Simulation summary

1. GeSSe, two-dimensional crystal: PBE mean in-plane Young's modulus of the sheet 63.48 N/m
2. PtS2, two-dimensional crystal: SevenNet-l3i5 (machine-learned potential) mean in-plane Young's modulus of the sheet 57.61 N/m
3. BrLi, two-dimensional crystal: CHGNet 0.3.0 (machine-learned potential) mean in-plane Young's modulus of the sheet 6.60 N/m
4. CdSe, two-dimensional crystal: optB88-vdW mean in-plane Young's modulus of the sheet 21.38 N/m
5. HgCl2, sheet: LDA mean in-plane Young's modulus of the sheet 24.31 N/m
6. BiS3Sb, two-dimensional crystal: PBEsol mean in-plane Young's modulus of the sheet 71.89 N/m
7. Se2Zr, two-dimensional crystal: PET-OMat-S (machine-learned potential) mean in-plane Young's modulus of the sheet 58.41 N/m
8. Te2W, two-dimensional crystal: PBE mean in-plane Young's modulus of the sheet 85.55 N/m